Calculated properties

Calculations on MnCuAu in I4mm with DFT (r2SCAN) yield an electric field gradient Vzz at Au of -16.3 ×10²¹ V/m², a quadrupole asymmetry parameter for gold of 0.00, a size of the Au NMR quadrupolar coupling CQ of 215 MHz and a highest ν_NQR(Au) of 108 MHz.